Calculated properties

r2SCAN-D4//ωB97X-D3(BJ) predicts that the gas-phase ion-pair formation e⁻ + Ru(acac)(CO)2 → Ru(acac)(CO)⁻ + CO⁺ + e⁻ (acac: acetylacetonato) (remark: not checked against measurements; a ground state's spin is unsure) has an Eth (thermochemical, 0 K) of 15.14 eV.

CCSD(T)//ωB97X-D3(BJ) predicts that the appearance of H⁺ from gaseous SiH(NCO) under electron impact (co-products: Si(NCO) + 2 e⁻) (remark: not checked against measurements) has an Eth (thermochemical, 0 K) of 16.72 eV.

PBE0-D3(BJ)//ωB97X-D3(BJ) gives the electron-induced dipolar dissociation of gaseous C2H3 into CH2⁺ and CH⁻ (parent molecule: vinyl radical) (remark: not checked against measurements) an Eth (thermochemical, 0 K) of 16.26 eV.

B2GP-PLYP-D3(BJ)//ωB97X-D3(BJ) gives the gas-phase ion-pair formation e⁻ + Bi(SH)2 → Bi(SH)⁺ + SH⁻ + e⁻ (remark: not checked against measurements) an Eth (thermochemical, 0 K) of 7.51 eV.

r2SCAN-D4//ωB97X-D3(BJ) gives electron-impact ion-pair formation from gas-phase MoOBr3 giving MoOBr2⁺ and Br⁻ (remark: not checked against measurements) an Eth (thermochemical, 0 K) of 8.41 eV.

ωB97M-V//ωB97X-D3(BJ) gives e + InCl2(NH3) → NH3 + InCl2+ + 2e (dissociative ionization, gas phase) (remark: not checked against measurements) an Eth (thermochemical, 0 K) of 8.99 eV.

r2SCAN-D4//ωB97X-D3(BJ) predicts that the gas-phase dissociative electron attachment e⁻ + AlH3(NCMe) → AlH3⁻ + MeCN (NCMe: acetonitrile) (remark: not checked against measurements) has an Eth (thermochemical, 0 K) of 0.40 eV.

PBE0-D3(BJ)//ωB97X-D3(BJ) gives the gas-phase dissociative ionization e⁻ + CoCp(OH2) → Co(OH2) + Cp⁺ + 2 e⁻ (remark: not checked against measurements) an Eth (thermochemical, 0 K) of 11.42 eV.